Computed values

Within transition-state theory on r²SCAN+rVV10, the etch step (*O)SiF3 + H2O(g) → *OH + SiF3(OH)(g) (H2O breaking the last Si-O back bond; once the site has reacted with 1 HF) on silanol-terminated alpha-quartz SiO2 (0001) surface, 9.7 OH nm⁻², all geminal (cell area 1.44 nm²) (remark: this method missed its lab check on barriers) is found to have a log10 of the rate of crossing the barrier in s⁻¹ (from the gas at 1 Torr, per free site, 25 °C) of -11.5, a log10 of the rate of crossing the barrier in s⁻¹ (from the gas at 1 Torr, per free site, 250 °C) of -6.2, a log10 of the rate of crossing the barrier in s⁻¹ (from the gas at 1 Torr, per free site, 600 °C) of -3.2, a log10 of the rate constant of crossing the barrier in s⁻¹ (from the adsorbed state, 25 °C) of -7.2, a log10 of the rate constant of crossing the barrier in s⁻¹ (from the adsorbed state, 250 °C) of 1.5 and a log10 of the rate constant of crossing the barrier in s⁻¹ (from the adsorbed state, 600 °C) of 6.1.

Within transition-state theory on HSE06-D3(BJ)//r²SCAN+rVV10, the reaction SiH3Cl(g) → SiH2Cl* + H* (dissociative adsorption) at the two atoms of one dimer (bare Si and bare Si) on Si(001)-(2×1):H surface, apart from the reacting sites (surface supercell of 2.36 nm²) (remark: r2SCAN+rVV10 missed its lab check on barriers) is found to have a log10 of the rate of crossing the barrier in s⁻¹ (from the gas at 1 Torr, per free site, 600 °C) of 4.1, a log10 of the rate of crossing the barrier in s⁻¹ (from the gas at 1 Torr, per free site, 800 °C) of 3.7, a log10 of the rate of crossing the barrier in s⁻¹ (from the gas at 1 Torr, per free site, 1000 °C) of 3.5, a log10 of the rate constant of crossing the barrier in s⁻¹ (from the adsorbed state, 400 °C) of 11.7, a log10 of the rate constant of crossing the barrier in s⁻¹ (from the adsorbed state, 600 °C) of 11.8 and a log10 of the rate constant of crossing the barrier in s⁻¹ (from the adsorbed state, 800 °C) of 11.8.